DFT results

B2GP-PLYP-D3(BJ)//ωB97X-D3(BJ) gives the gas-phase ion-pair formation e⁻ + SiMeI2 → SiI2⁻ + CH3⁺ + e⁻ (remark: not checked against measurements) a thermodynamic threshold (T = 0 K) of 10.15 eV.

r²SCAN-D4//ωB97X-D3(BJ) predicts that the gas-phase dissociative ionization e⁻ + n-C3F7OCF=CF2 → CF2CFOCF2CF2 + CF3⁺ + 2 e⁻ (parent molecule: perfluoro(propyl vinyl ether)) has a thermodynamic threshold (T = 0 K) of 12.71 eV.

CCSD(T)//ωB97X-D3(BJ) gives the gas-phase dissociative ionization e⁻ + iPrCp → C8H10 (SMILES CC(C)C1=CC=C[C]1) + H⁺ + 2 e⁻ (parent molecule: isopropylcyclopentadienyl radical) (remark: not checked against measurements) a thermodynamic threshold (T = 0 K) of 18.44 eV.

CCSD(T)//ωB97X-D3(BJ) predicts that the gas-phase dissociative electron attachment e⁻ + MgH(OiPr) → MgH + OiPr⁻ (remark: not checked against measurements) has a thermodynamic threshold (T = 0 K) of 2.53 eV.

PBE0-D3(BJ)//ωB97X-D3(BJ) predicts that the gas-phase dissociative ionization e⁻ + GaH2Ph → GaH2⁺ + Ph + 2 e⁻ (remark: not checked against measurements) has a thermodynamic threshold (T = 0 K) of 10.64 eV.

r²SCAN-D4//ωB97X-D3(BJ) predicts that dissociative ionization of gaseous NbI2 into NbI + I⁺ + 2 e⁻ by electron impact (remark: not checked against measurements; includes a large, rough spin-orbit shift) has a thermodynamic threshold (T = 0 K) of 13.86 eV.

PBE0-D3(BJ)//ωB97X-D3(BJ) predicts that the gas-phase DEA reaction GaFCl2 + e⁻ → GaCl2⁻ + F (remark: not checked against measurements) has a thermodynamic threshold (T = 0 K) of 2.02 eV.

B2GP-PLYP-D3(BJ)//ωB97X-D3(BJ) gives the gas-phase dissociative electron attachment e⁻ + Ru(CO)(CNMe) → Ru(CNMe)⁻ + CO (CNMe: methyl isocyanide) (remark: not checked against measurements; a ground state's spin is unsure; spin-contaminated) a thermodynamic threshold (T = 0 K) of 1.65 eV.